First-principles data

Compound	Method	Remark	Work of separation [J/m²]	Work of adhesion (at most twice the metal's surface energy) [J/m²]	Contact angle [degrees]
Pd (111)/Bi₂O₃ (1̄01) stack	r²SCAN+rVV10	this method failed a lab check: a work of adhesion's change between two substrates	1.21	1.21	111